First-principles data

When the H interstitial embedded within the layer of free-standing monolayer GaS is calculated with r2SCAN+rVV10, the thermodynamically stable charge state with the Fermi level at mid-gap is 1 e. We ran r2SCAN+rVV10 on Co_Hf in free-standing monolayer 1T-HfSe₂ and found that its thermodynamically stable charge state with the Fermi level at mid-gap is -1 e. When CH at the S site of a free-standing CdI2-type (1T) ZrS₂ monolayer is calculated with dielectric-dependent range-separated hybrid r2SCAN, the thermodynamically stable charge state with the Fermi level at mid-gap is -1 e, the most positive stable charge state is 1 e and the lowest thermodynamically stable charge state is -1 e. We ran r2SCAN+rVV10 on C on an outer site of N in free-standing monolayer WSi2N4 and found that its thermodynamically stable charge state with the Fermi level at mid-gap is -1 e. We ran r2SCAN+rVV10 on an adatom of Cl on the S face on free-standing monolayer WSSe (Janus 2H) and found that its thermodynamically stable charge state with the Fermi level at mid-gap is 0.00 e. We ran r2SCAN+rVV10 on a single Sc atom adsorbed on a suspended 2H-MoSe₂ monolayer and found that its thermodynamically stable charge state with the Fermi level at mid-gap is 1 e.